DFT results

[N12] Sc2Ir5P2 (No. 123), neutral iridium monovacancy (14-fold site), simulation box of 36 atoms: density of states within about 0.4 eV of the Fermi energy = 0.391 states/eV per atom
[vdW-DF-cx] SrCa2As2 (No. 164), substitutional magnesium impurity at the calcium site, 1 out of 12 (remark: doubtful: it includes the strain energy of another functional's geometry): substitutional energy = 0.74 eV
[PBEsol] PtAu4Cu5(110) (No. 123), t_film = 7.9 Å: surface energy = 1.61 J/m2
[vdW-DF3-opt1] Rb2Ag2ZrSe2Te2 (C2), Cs substituting for Rb, 1 in 8: substitutional energy = -0.16 eV
[r2SCAN] W3As5Br (No. 8), distant pair: length of lattice vector a = 10.02 Å, lattice parameter b = 9.977 Å, lattice constant c = 7.949 Å, shortest Br–Br distance = 3.112 Å
[PBEsol] CeCo3B2 (No. 191), neutral cobalt monovacancy, simulation box of 36 atoms: density of states within about 0.4 eV of the Fermi energy = 0.863 states/eV per atom
[LDA] Mo2IrRh (No. 25): density of states within about 0.4 eV of the Fermi energy = 0.766 states/eV per atom
[SCAN+rVV10] Au4Al(100) (No. 87), t_film = 10.8 Å: vacuum work function = 5.13 eV
[r2SCAN] L12 VPt3, substitutional tungsten impurity at the platinum site, 1 out of 24: substitutional energy = 0.75 eV
[PBEsol] HfZr2Ti3N6 (No. 10), neutral carbon at an interstitial site, simulation box of 24 atoms: density of states within about 0.4 eV of the Fermi energy = 0.359 states/eV per atom
[rev-vdW-DF2] Hf4TaNbSe6Te6 (P1) (remark: doubtful: it includes the strain energy of another functional's geometry): ΔE_mix vs. Cm Hf2TaSe3Te3 and Cm Hf2NbSe3Te3 = -0.877 meV atom⁻¹
[GAM] TaVSi2As2 (No. 99): density of states within about 0.4 eV of the Fermi energy = 0.288 states/eV per atom
[HSE06] La2MnIr3 (No. 166), substitutional silver impurity at the iridium site, 1 out of 12 (remark: doubtful: it includes the strain energy of another functional's geometry): substitutional energy = 1.27 eV
[optPBE-vdW] Y2CuAl7 (No. 99), neutral antisite aluminum on the yttrium sublattice (next to 16 Al), relative to the pure elements, supercell of 30 atoms (remark: doubtful: it includes the strain energy of another functional's geometry): energy of formation = 2.72 eV
[LDA] BaPd2InGe(100) (No. 129), t_film = 6.7 Å: vacuum work function = 3.29 eV
[HSE06] Ag2GaBS4 (I-4), (100) surface, 13.7 Å film: surface energy = 0.66 J/m2